First-principles data

[vdW-DF-C09] Ba₂CN₂I₂ (C2/m): cell volume per atom = 29 Å³/atom